DFT results

PdSb2 (Pa-3) | r2SCAN | formation energy from the elements: -0.3 eV per atom
stannite Cu2CdSiTe4, (001)-oriented surface, another cut | r2SCAN+rVV10 (remark: may be polar) | surface energy γ: 1.0 J m⁻²
Rh2TaGa (I4/mmm), (213)-oriented surface | r2SCAN | surface energy γ: 2.3 J m⁻²
Ti2W (P-3m1), (01-11)-oriented surface | r2SCAN | work function: 4.5 eV
Co3Sn5Si (C2/m), (10-1) surface | r2SCAN | work function: 4.5 eV
NbBO4 (I4_1/amd) | HSE06 | formation energy from the elements: -2.7 eV per atom
Ti3Te2 (I4/mmm), (001)-oriented surface | optB86b-vdW | surface energy γ: 0.2 J m⁻²
BiMn2O6 (P-31m) | HSE06 | formation energy from the elements: -1.4 eV per atom
HfGe15Te8Se8 (P1), (001)-oriented surface | r2SCAN (remark: may be polar) | surface energy γ: 0.2 J m⁻²
Nd3FeO6 (Cmc21) | HSE06 (remark: 4f levels left out) | calculated VBM–CBM gap: 4.3 eV
CuTlAs (P4/nmm) | r2SCAN+rVV10 | formation energy from the elements: 0.0 eV per atom
NbPt8 (I4/mmm), (301)-oriented surface | r2SCAN | work function: 5.4 eV
DyTaO4 (P2/c), (010)-oriented surface | r2SCAN | surface energy γ: 0.8 J m⁻²
Rb2GeS3 (C2/m) | r2SCAN | D_calc: 3.03 g/cm3 | energy above the convex hull of competing phases: -29 meV per atom | cohesive energy: 3.49 eV per atom
YPdSi (Pmmn) | r2SCAN | D_calc: 6.60 g/cm3 | energy above the convex hull of competing phases: -42 meV per atom | cohesive energy: 5.35 eV per atom | D(EF): 0.29 per eV per atom
NaAs (P2_12_12_1) | HSE06 | calculated minimum direct energy gap: 1.19 eV | calculated Eg (with SOC): 1.12 eV
Sr24Hf6O35S (P1), (11-1) surface | r2SCAN | surface energy γ: 0.9 J m⁻²
BaSm2Te4 (Pnma) | HSE06 (remark: 4f levels left out) | calculated VBM–CBM gap: 1.4 eV
Hg3In2Te6 (C2) | r2SCAN+rVV10 | D_calc: 6.93 g/cm3 | energy above the convex hull of competing phases: 2 meV per atom | cohesive energy: 2.33 eV per atom
Ti6Ge5 (Ibam) | LDA | calculated VBM–CBM gap: 0.0 eV
Ag2CdSiS4 (Pmn21) | r2SCAN+rVV10 | formation energy of the most stable exchange antisite pair: 0.22 eV
Dy2Co2I (P6_3/mmc) | r2SCAN | formation energy from the elements: -0.6 eV per atom
tetragonal WB, (112)-oriented surface | r2SCAN | ΔE_ads(H2O) at the r²SCAN level: -0.80 eV | ΔE_ads(NH3) at the r²SCAN level: -1.32 eV | H2O adsorption energy minus NH3 adsorption energy with the r2SCAN meta-GGA functional: 0.512 eV
Cs2K2TeO5 (P4_2/mnm) | HSE06 | calculated minimum direct energy gap: 3.98 eV